{"compound": "NaScSTe", "space_group": "R3m", "system": "R3m chemical order, 50% hetero-pairs", "method": "PET-OMAD-S (machine-learned potential)", "ΔEf [eV per atom]": -1.44}